At the HSE06+D3 level, LaNbF7 [P21/c] shows a volume of 13 Å^3/atom.
According to r2SCAN+rVV10, KWO3(NO3) [P21] (no spin) has a volume of 13 Å^3/atom.
According to r2SCAN, Co2AlGe [P-6m2] has a volume of 12 Å^3/atom.
At the r2SCAN level, CsSiNH4F14 [P2_1] shows a volume of 13 Å^3/atom.